{"formula": "Sc4Ni2GaGe4 (scandium nickel gallium germanide)", "sg": "C2/m, No. 12", "case": "(110)-oriented surface, d_slab = 7.6 Å", "xc": "GGA-PBEsol", "mean nearest-neighbour distance [Å]": 2.484, "geometric slab thickness excluding atomic radii [Å]": 6.519, "minimum interatomic distance [Å]": 2.280}
{"formula": "intermetallic Y2Au3Ga4Al", "sg": "C222, No. 21", "case": "Li on the Ga site (Li_Ga) (site 3 of 3), substituted fraction x = 1/12", "xc": "GGA-PBEsol", "unit-cell edge length a [Å]": 5.767, "lattice constant b [Å]": 5.778, "unit-cell edge length c [Å]": 11.28, "average distance from the dopant site to its 5 nearest neighbors [Å]": 2.498, "volume change per atom [%]": -0.405}
{"formula": "Hf4NbC5", "sg": "I4/m", "case": "(100) surface, 14.5 Å film", "xc": "mBEEF", "work function [eV]": 3.7}
{"formula": "WRu2Si (tungsten ruthenium silicide)", "sg": "P4/mmm, No. 123", "xc": "GGA-PBEsol", "DOS within ~0.2 eV of EF [states/eV per atom]": 0.561, "mean carrier speed at the Fermi energy [10⁵ m/s]": 5.381, "shear modulus (VRH average) [GPa]": 152.6, "E_VRH [GPa]": 393.7, "single-crystal elastic constant C11 [GPa]": 561.8, "single-crystal elastic constant C12 [GPa]": 138.6}